Relaxed structures from a DFT study of gaseous Se(NEt2)(OH); name: (diethylamido)(hydroxo)selenium

They can include metastable forms and fragments. An ion may have rearranged or come apart. Learned potentials proposed many of the starting structures.

The neutral form of Se(NEt2)(OH) (4 C, 11 H, 1 N, 1 O and 1 Se atoms, singlet), relaxed in ωB97X-D3(BJ):
18
pbc="F F F"
Se 1.95 -0.327 -0.739
C -0.159 -2.334 0.786
C -0.535 -0.903 0.427
N 0.617 0.005 0.405
C 0.311 1.411 0.69
C -0.554 2.107 -0.358
H 0.52 -2.769 0.038
H 0.347 -2.367 1.763
H -1.062 -2.962 0.836
H -1.08 -0.88 -0.536
H -1.232 -0.507 1.185
H -0.184 1.443 1.677
H 1.271 1.938 0.795
H -0.06 2.092 -1.341
H -1.535 1.616 -0.462
H -0.734 3.155 -0.069
O 1.244 0.052 -2.372
H 0.876 -0.769 -2.722

The cation of Se(NEt2)(OH) (4 C, 11 H, 1 N, 1 O and 1 Se atoms, charge +1, doublet), relaxed in ωB97X-D3(BJ):
18
pbc="F F F"
Se -0.997 -0.308 1.628
C 2.04 -0.838 -0.099
C 0.62 -1.13 -0.578
N -0.351 -0.174 -0.026
C -0.614 1.068 -0.767
C -1.524 2.043 -0.04
H 2.733 -1.541 -0.583
H 2.353 0.183 -0.363
H 2.124 -0.969 0.989
H 0.31 -2.144 -0.296
H 0.534 -1.04 -1.671
H -1.052 0.762 -1.732
H 0.366 1.526 -0.984
H -2.516 1.609 0.166
H -1.077 2.41 0.899
H -1.686 2.922 -0.679
O -0.293 -1.842 2.064
H -0.973 -2.538 2.072

The anion of Se(NEt2)(OH) (4 C, 11 H, 1 N, 1 O and 1 Se atoms, charge -1, doublet), relaxed in ωB97X-D3(BJ):
18
pbc="F F F"
Se 1.406 -0.456 -1.121
C -0.812 -2.411 0.454
C -1.124 -0.942 0.192
N 0.053 -0.095 0.296
C -0.316 1.306 0.398
C 0.832 2.175 0.902
H -0.079 -2.778 -0.279
H -0.378 -2.535 1.46
H -1.728 -3.025 0.385
H -1.616 -0.844 -0.803
H -1.873 -0.598 0.937
H -0.682 1.709 -0.574
H -1.168 1.398 1.105
H 1.162 1.833 1.896
H 1.689 2.099 0.217
H 0.522 3.233 0.975
O 1.951 -0.499 -3.142
H 2.161 0.43 -3.296
